Computed values

Formula	Space group	Case	Functional	Remark	Result
molybdenum (321) substrate carrying an adsorbed layer of atomic chlorine	-	1.11 nm² cell	optB88-vdW//rev-vdW-DF2	-	average formation energy per adsorbate at a coverage of 0.9 nm⁻², relative to gas-phase Cl2 -3.31 eV; average formation energy per adsorbate at a coverage of 3.6 nm⁻², relative to gas-phase Cl2 -3.24 eV; average formation energy per adsorbate at a coverage of 5.4 nm⁻², relative to gas-phase Cl2 -3.12 eV; average formation energy per adsorbate at a coverage of 7.2 nm⁻², relative to gas-phase Cl2 -2.98 eV; average formation energy per adsorbate at a coverage of 9.0 nm⁻², relative to gas-phase Cl2 -2.80 eV; average formation energy per adsorbate at a coverage of 10.8 nm⁻², relative to gas-phase Cl2 -2.65 eV
low-density a-InGaZnO4 model with ρ = 5.24 g·cm⁻³	-	Zn atom (bonded to 4 O at 1.93 to 2.04 Å), defect-free, quenched sample 2	r2SCAN with semicore states	such values missed their lab check; a learned potential made the glass	⁶⁷Zn NQCC (C_Q) 17.9 MHz
CH2CH adsorbed on NiAl(110) exposing both Al and Ni atoms	-	-	rev-vdW-DF2	-	net Bader charge of the adsorbate -0.90 e; adsorption-induced work function change at a coverage of one adsorbate per 0.94 nm² -0.32 eV; top harmonic vibrational frequency of the adsorbed species 3059 cm⁻¹
In-Ga-Zn oxide (amorphous, 2:1:2 metal atomic ratio)	-	hydroxyl's O at interstitial H (charge -1; with two electrons trapped on metals)	HSE06 ΔSCF on r2SCAN geometries	a learned potential made the glass; most sites may ionize in a larger cell; some sites aren't minima in HSE06; most sites include a lasting rearrangement of the glass; most sites are probably less stable than at charge +1	1σ spread of the O 1s core-level binding-energy shift over 16 sites 0.49 eV
gaseous Ni(PF3)4	-	name: tetrakis(trifluorophosphine)nickel	binary-encounter-Bethe (BEB) theory on Hartree-Fock orbitals with an ωB97M-V threshold	not checked against measurements; its ionization threshold is unsure; Hartree-Fock's electronic state may differ from DFT's	Maxwellian-averaged ionization rate coefficient at an electron temperature of 2 eV 2.2e-16 m³/s; Maxwellian-averaged ionization rate coefficient at an electron temperature of 3 eV 1.6e-15 m³/s; Maxwellian-averaged ionization rate coefficient at an electron temperature of 5 eV 1.2e-14 m³/s; Maxwellian-averaged ionization rate coefficient at an electron temperature of 10 eV 8.5e-14 m³/s
r-TiO2 (rutile phase)	-	(110) film at +1% biaxial strain, space group Imma, the ideal rutile cell's axes a ≤ b	DFT (LDA)	not checked against measurements	unit cell parameter a 4.564 angstrom; unit-cell edge length b 4.564 angstrom; lattice parameter c 2.948 angstrom; V/f.u. 30.70 Å³; largest deviation of α, β or γ from 90° 0.8 degrees
rock salt AlN with Mg on 12.5% of the cation sites and Sn on 12.5% of the cation sites	-	stress-free, one quasi-random Al36Mg6Sn6N48 cell	DFT-r2SCAN	not checked against measurements	a lattice parameter 4.156 angstrom
an isolated pair of neutral Ba and Lu atoms	-	lowest electronic state found, head-on collision, by centre-of-mass energy	scalar-relativistic PBE0	not checked against measurements	distance of closest approach at 1 eV 2.418 angstrom; distance of closest approach at 3 eV 2.200 angstrom; distance of closest approach at 10 eV 1.893 angstrom; distance of closest approach at 30 eV 1.593 angstrom; distance of closest approach at 100 eV 1.271 angstrom; distance of closest approach at 300 eV 1.001 angstrom
pristine (100) surface of TiN	-	reaction AlMe2(OiPr) → C5H12AlO* + H* (by C-H scission, with the H going to the surface's N; AlMe2(OiPr) = isopropoxodimethylaluminium), 1.16 nm² cell	RPBE//r2SCAN+rVV10	r2SCAN+rVV10 missed its lab check on barriers	ΔE‡ (from the adsorbed state) 1.63 eV; TS energy relative to separated reactants 0.90 eV
initially unpassivated, dimerized germanium (100) in the buckled p(2×2) structure, after taking up 6.3 HCl per nm² by adsorption	-	1.28 nm² cell	r2SCAN+rVV10	a rebuilt layer, which a real surface needn't reach; from a provisional projection	mean ICOHP of the intact Ge–Ge back bonds before modification, for surface Ge bonded to 1 Cl of the added atoms -4.92 eV; back-bond strength as mean ICOHP after modification, intact Ge–Ge bonds of surface Ge bonded to 1 added Cl -5.11 eV
monoclinic HfO2	-	Ru interstitial defect (Ru_{i}), net spin 0 μB at charge 0 and 1 μB at charge -1, in a metastable form at charge 0	DFT-HSE06	a lower electronic state was found; one charge is never the lowest (negative U); the host also self-traps holes; such values missed their lab check	0 K emission peak width (FWHM) for capture of a VBM hole by the -1 charge state 0.48 eV
ZrO2 glass	-	one Kr atom, at one cell's bottleneck, in a ring of 5 Zr and 5 O atoms, centred 1.79 Å from the nearest atom of the undisturbed glass, closest contact Kr to O 2.52 Å	PBE0-D3(BJ) on r2SCAN+rVV10 geometries	not checked against measurements; a learned potential made the glass; bonds of the glass change; a lower path may be missing	ETS − E_gas for permeation (TS: highest point of the easiest path through the glass, gas: free-gas reference state) 5.53 eV; diffusion energy barrier ΔE_diff (top of the easiest pathway through the glass, with the lowest-energy site as zero) 3.82 eV
gas-phase reaction MoOF4 + NH3 → MoOF3(NH2) + HF	-	-	r2SCAN-D4//PBE0-D3(BJ)	not checked against measurements; the barrier from the reactants' complex may be much higher	ΔH‡ (298 K), one step, relative to separated reactants 73.5 kJ mol⁻¹
dried amorphous SiO2, with strained, exposed Si and 1.4 free OH per nm²	-	MoO2Cl2 adsorbed on a full inhibitor layer of aniline (bound by aniline → C6H6N* + H*; 1.4 per nm²), 1.45 nm² cell	HSE06-D3(BJ)//r2SCAN+rVV10	not checked against measurements; one patch of a glass that a learned potential made; the slab has a lower form	molecular adsorption energy (negative if bound) -0.82 eV
Sr-doped monoclinic HfO2 (P21/c) with Sr on 3.12% of cation sites and charge-compensating vacancies on 1.56% of O sites	-	clamped to the polar phase's (001) plane at -2% biaxial strain, in its own lowest orientation, one quasi-random Hf31SrO63 cell	DFT (LDA)	not checked against measurements	tr(ε^S)/3 (static, relative) 16.8; static εzz at fixed strain, z along the film normal, the long axis along z and the twofold axis normal to z 14.5; direction-averaged optical permittivity 4.98; lowest eigenvalue of the clamped static dielectric tensor 14.2; intermediate principal value of the clamped static dielectric tensor 17.7; maximum principal value of the clamped static dielectric tensor (constant strain) 18.5
hexagonal YAl3	P63/mmc	substitutional Al on the Y sublattice paired with a single Y vacancy	DFT-PBEsol	the same calculation in r2SCAN missed its lab check on diffusion in compounds	effective E_f of the defect in stoichiometric material at 300 °C 3.37 eV
fragmentation of PdO into palladium and oxygen atoms in the vapor phase	-	-	PBE0-D3(BJ)//ωB97X-D3(BJ)	not checked against measurements	energy required to break the bond at T = 0 K 2.40 eV
Y2ReC2	Pnma	r2SCAN structure, axes b < a < c	PBEsol + Boltzmann transport with a constant mean free path	not checked against measurements	orbital magnetoresistance with the field perpendicular to the current (three-axis average, field × mean free path = 100 T nm) 2.7 %; orbital magnetoresistance with the field perpendicular to the current (three-axis average, field × mean free path = 1000 T nm) 48 %; orbital magnetoresistance with field parallel to current (average of three axes, B times mean free path = 100 T nm) 1.2 %; orbital magnetoresistance with field parallel to current (average of three axes, B times mean free path = 1000 T nm) 22 %
gaseous RuCl3	-	-	PBE0-D3(BJ)	-	total dipole moment 0.60 D; HOMO eigenvalue -7.97 eV; theoretical E_gap (HOMO-LUMO) 3.34 eV; zero-point correction 9.0 kJ mol⁻¹; standard entropy S° at 298 K 353 J/(mol K); harmonic wavenumber of the strongest infrared band 434 cm⁻¹
tetragonal rutile SnO2	-	Mn at the Sn position (MnSn)	DD-RSH-CAM	-	nearest-neighbour Mn–O distance, charge state -1 1.96 angstrom; Δr(Mn) from the lattice site, q = -1 0.00 angstrom
two-atom system of uncharged S and Lu in free space	-	lowest electronic state found, relative to the separate atoms	scalar-relativistic CCSD(T)	not checked against measurements; less sure, as one determinant describes the pair poorly	pair interaction energy at an interatomic distance of 1.1 Å 77.52 eV; pair interaction energy at an interatomic distance of 1.2 Å 50.01 eV
polar o-HfO2 co-doped on the cation sublattice with Lu (3.12%) and Ta (3.12%)	-	stress-free, one quasi-random Hf30LuTaO64 cell	DFT (LDA)	not checked against measurements	direction-averaged optical permittivity 5.18
two-atom system of uncharged B and Ba in free space	-	lowest electronic state found, relative to the separate atoms	scalar-relativistic r2SCAN	not checked against measurements	pair interaction energy at an interatomic distance of 1.6 Å 3.992 eV; pair interaction energy at an interatomic distance of 1.8 Å 0.754 eV; pair interaction energy at an interatomic distance of 2 Å -0.838 eV; pair interaction energy at an interatomic distance of 2.2 Å -1.804 eV
*SiHN(CH3)2 → *SiN(CH3)2 + *H on t-MoSi2(112) (tetragonal phase, Si-terminated)	-	-	harmonic transition-state theory on optB88-vdW//rev-vdW-DF2	the same calculation in rev-vdW-DF2 missed its lab check on barriers; a lower path, on which other bonds change too, may exist; the barrier may be too low, as DFT didn't follow the whole path	log10 of the reverse rate coefficient in s⁻¹ per surface site at 300 °C, for unit coverages of the reacting species 6.6